formula, symmetry, functional, total magnetic moment per atom [μB/atom]
CaRh3Ge2, Imma, r2SCAN, 0.0